Calculated properties

formula  symmetry  functional  calculated E_gap [eV]
Bi₂NiRuO₈  Cmmm  HSE  0.9
Hg₂Pt₃SnS₆  P3̄m1  HSE  0.0
Mn₃Zn₂N  P4₁32  r²SCAN  0.0
K₂ThTe₃O₁₂  Pnma  HSE  3.7
Sr2Y2Sn2O  I4/mmm  HSE  0.0
ScMgPdAl  F-43m  HSE  0.0
Ba₆SbTe₂I₃  C2/m  HSE  0.0
NaPb₂InCl₆  R3  HSE  3.4
RuCuZn  P4/nmm  r²SCAN  0.0
RbHSO₄  P2₁/c  HSE  7.4
Li₄MnVW₂O₁₂  P1  HSE  2.3
Rb₃Ca₂MgCl₉  P3̄m1  HSE  6.5